DFT results

Q: What does DFT-LDA give for the (11-20) face of trigonal CsHgBiF6 [No. 149] (9.4 Å film)?
A: The electron affinity χ is 3.3 eV.

Q: What does r²SCAN give for the (0001) face of trigonal Ba2NiF6 [No. 164] (9.0 Å film)?
A: The electron affinity χ is 1.0 eV.

Q: What does DFT-LDA give for a (010)-oriented film of yttrium orthoaluminate (about 11 Å thick (on the ordered crystal's own axes), with S for the outermost O)?
A: The electron affinity χ is 4.7 eV.

Q: What does GGA-PBEsol give for the (010) face of orthorhombic ordered Ga0.5Al0.5N [No. 33] (6.3 Å film)?
A: The electron affinity χ is 3.6 eV.

Task: estimate the HSE result for the (100) face of orthorhombic InAl4P2As3 [No. 44] (8.0 Å film).
Answer: electron affinity χ 4.0 eV

Task: estimate the DFT-LDA result for a two-dimensional (2D) nanosheet of Sn3Se2S4.
Answer: electron affinity χ 5.4 eV

Q: What does HISS give for the (010) face of monoclinic Ba2ZnSn [No. 11] (14.4 Å film)?
A: The electron affinity χ is 2.5 eV.

Q: What does HSE12s give for the (100) face of tetragonal NaLaTiO4 [No. 129] (3.7 Å film)?
A: The electron affinity χ is 1.5 eV.

Q: What does r2SCAN+rVV10 give for the (111) face of cubic Cs2ThCl6 [No. 225] (6.2 Å film)?
A: The electron affinity χ is 2.0 eV.

Task: estimate the r2SCAN+D3(BJ) result for the (10-10) surface of CsKNaP [P-3m1] (9.0 Å film).
Answer: electron affinity χ 1.5 eV

Task: estimate the revTPSS result for the (110) surface of NaSrAs [F-43m] (7.6 Å film).
Answer: electron affinity χ 2.7 eV

Q: What does r²SCAN give for the (11-20) face of hexagonal CaHgO2 [No. 194] (3.6 Å film)?
A: The electron affinity χ is 2.4 eV.

Q: What does r2SCAN+D4 give for the (010) face of monoclinic BiIn2GaS6 [No. 11] (7.6 Å film)?
A: The electron affinity χ is 4.2 eV.

Q: What does DFT-LDA give for the (010) surface of CsHSe [P21/m] (11.1 Å film)?
A: The electron affinity χ is 2.0 eV.

Task: estimate the HSE result for the (11-20) face of rhombohedral InGa4NAs4 [No. 160] (5.9 Å film).
Answer: electron affinity χ 4.3 eV

Task: estimate the WC result for the (11-20) face of trigonal Sr3SSe2 [No. 164] (10.8 Å film).
Answer: electron affinity χ 2.3 eV

Q: What does r²SCAN give for the (11-20) face of rhombohedral Ga3Al2N2As3 [No. 160] (3.7 Å film)?
A: The electron affinity χ is 3.2 eV.

Q: What does HSEsol give for the (11-20) face of trigonal MgZn3SSe3 [No. 156] (6.0 Å film)?
A: The electron affinity χ is 3.2 eV.

Q: What does HSE give for a (001)-oriented film of AuBiO2 (about 12 Å thick (on the ordered crystal's own axes), with Y for the outermost Bi)?
A: The electron affinity χ is 2.3 eV.

Task: estimate the revTPSS result for a two-dimensional (2D) nanosheet of triclinic ReSTe [No. 2] (3 layers).
Answer: electron affinity χ 4.1 eV

Q: What does GGA-PBEsol give for the (110) surface of Ca2Ti2SnO8 [C2/m] (5.3 Å film)?
A: The electron affinity χ is 3.8 eV.

Q: What does mBEEF give for the (10-10) face of rhombohedral LISe [No. 166] (6.7 Å film)?
A: The electron affinity χ is 4.5 eV.

Task: estimate the HSE result for the (100) face of monoclinic In5GaP6 [No. 5] (12.3 Å film).
Answer: electron affinity χ 3.7 eV

Q: What does BEEF-vdW give for the (010) surface of Be2ZnSe3 [Cc] (5.6 Å film)?
A: The electron affinity χ is 3.8 eV.